{"compound": "Co₂Na₅F₁₂", "space_group": "No. 1", "system": "gap: own, wavelength: 589, thickness: 500", "method": "r²SCAN+U with independent particles and r²SCAN+U's gap, at long wavelengths", "static refractive index in the independent-particle approximation": 1.59, "independent-particle birefringence Δn in the long-wavelength limit": 0.061}
{"compound": "triclinic CaGe₂O₅", "system": "gap: G0W0, wavelength: 589, thickness: 500", "method": "r²SCAN with independent particles and G0W0's gap, at long wavelengths", "static refractive index in the independent-particle approximation": 1.78, "independent-particle birefringence Δn in the long-wavelength limit": 0.041}